When the neutral vacancy (Va_Si) in Si-I (32-atom cell, chemical potentials of the pure elements) is calculated with SCC-DFTB (tight binding) (remark: doubtful), the defect formation energy is 4.5 eV. Experiment gives Si (Fd-3m) a vacancy formation energy of 3.6 eV (error 0.5 eV). We ran SevenNet-0 (machine-learned potential) on a neutral Mg vacancy in MgZnO2 (P-4m2) (64-atom cell, from the pure elements) and found that its defect formation energy is 7.3 eV. We ran DFT-LDA on a neutral Li interstitial in Mg4SSe2Te (Cm) (32-atom cell, from the pure elements) (remark: doubtful: it includes the strain energy of another functional's geometry) and found that its defect formation energy is 0.2 eV. We ran SevenNet-0 (machine-learned potential) on a neutral Li interstitial in InB2P2As (I-4m2) (30-atom cell, from the pure elements) and found that its defect formation energy is -0.1 eV. We ran SevenNet-0 (machine-learned potential) on a neutral vacant oxygen site (Va_O) (next to 1 Al and 2 Ta) in alumotantite (AlO4Ta) (48-atom cell, chemical potentials of the pure elements) and found that its defect formation energy is 4.9 eV. We ran GGA-PBEsol on a neutral vacant ruthenium site (Va_Ru) in B2 AlRu (Pm-3m) (32-atom host supercell, Ru-rich regime) and found that its defect formation energy is 1.7 eV. We ran DFT-LDA on a neutral native hafnium interstitial (Hf_i) in HfPtSi (Pnma) (24-atom cell, chemical potentials of the pure elements) (remark: doubtful: it includes the strain energy of another functional's geometry) and found that its defect formation energy is 6.6 eV. When a neutral N-on-C antisite in Ti2ZrCN2 (I4mm) (30-atom cell, from the pure elements) is calculated with GGA-PBEsol, the defect formation energy is -1.9 eV. When a neutral Cu vacancy (4-fold site) in Cu2O (R-3m) (24-atom cell, O-rich) is calculated with DFT-LDA (remark: doubtful: it includes the strain energy of another functional's geometry), the defect formation energy is 0.0 eV. When a neutral vacant sulfur site (Va_S) in AlCuSSe (Cm) (biaxially strained by -2.25% in the (11-20) plane (ordered-cell indices), supercell of 36 atoms, chemical potentials of the pure elements) is calculated with GGA-PBEsol (remark: doubtful: it includes the strain energy of another functional's geometry), the defect formation energy is 2.5 eV. When a neutral vacant cerium site (Va_Ce) in CeO2S2Zr (R3m) (24-atom cell, chemical potentials of the pure elements) is calculated with PET-OMat-S+D3(BJ) (machine-learned potential), the defect formation energy is 6.8 eV. We ran GGA-PBEsol on a neutral vacant silicon site (Va_Si) (next to 4 Hf, 2 Pt and 4 Si) in HfPtSi2 (Pmc21) (32-atom cell, chemical potentials of the pure elements) (remark: doubtful: it relaxed to a cell whose proportions differ from the given one's by over 8%) and found that its defect formation energy is 2.3 eV. When a neutral vacant gallium site (Va_Ga) in GaIn3SSe3 (P3m1) (32-atom cell, chemical potentials of the pure elements) is calculated with DFT-LDA (remark: doubtful: it includes the strain energy of another functional's geometry), the defect formation energy is 2.4 eV. We ran PET-OMat-S (machine-learned potential) on neutral iron on the cobalt site (Fe_Co) in Heusler Co2FeGe (32-atom cell, chemical potentials of the pure elements) and found that its defect formation energy is -0.2 eV. When neutral ruthenium on the yttrium site (Ru_Y) in Ru2Si2Y (I4/mmm) (25-atom cell, chemical potentials of the pure elements) is calculated with GGA-PBEsol, the defect formation energy is 4.6 eV. We ran GGA-PBEsol on a neutral Zr vacancy in ZrN (P63/mmc) (36-atom cell, N-rich) and found that its defect formation energy is 0.8 eV. We ran r²SCAN on a neutral Mg vacancy in MgLa6Al (P4/mmm) (32-atom cell, from the pure elements) and found that its defect formation energy is 1.8 eV. We ran SevenNet-0 (machine-learned potential) on a neutral Ga vacancy (site 3 of 4) in In2Ga4AsSb5 (Pm) (24-atom cell, from the pure elements) and found that its defect formation energy is 1.4 eV. When a neutral vacant selenium site (Va_Se) (site 1 of 3) in a sheet of PtS3Se3Sn2 (27-atom cell, chemical potentials of the pure elements) is calculated with GGA-PBEsol (remark: doubtful: it includes the strain energy of another functional's geometry), the defect formation energy is 1.8 eV. We ran r²SCAN on neutral copper on the tungsten site (Cu_W) (6-fold site) in CuGaO8W2 (P2) (24-atom cell, chemical potentials of the pure elements) (remark: doubtful: it includes the strain energy of another functional's geometry) and found that its defect formation energy is 7.5 eV. When neutral sulfur on the selenium site (S_Se) (site 5 of 5) in Mo3S3Se5W (P3m1) (36-atom cell, chemical potentials of the pure elements) is calculated with DFT-LDA (remark: doubtful: it includes the strain energy of another functional's geometry), the defect formation energy is -0.5 eV. We ran rev-vdW-DF2 on a neutral Te vacancy in W2SSe2Te (P3m1) (24-atom cell, from the pure elements) and found that its defect formation energy is 1.7 eV. When a neutral Al interstitial in Al4PAs3 (Amm2) (64-atom cell, from the pure elements) is calculated with r²SCAN, the defect formation energy is 3.8 eV. When a neutral vacant oxygen site (Va_O) (next to 3 Al and 1 Mg) in Al4CdMgO8 (F-43m) (28-atom cell, chemical potentials of the pure elements) is calculated with MACE-MPA-0 (machine-learned potential), the defect formation energy is 7.8 eV.